Calculated properties

We ran PBE on Cd3ZnSe3S (Pm) and found that its shear modulus (Hill average) is 17.96 GPa, its Young's modulus (Hill average) is 48.03 GPa and its energy of mixing from Cd3ZnSe4 and Cd3ZnS4 in the Pmm2 structure is 2.878 meV/atom.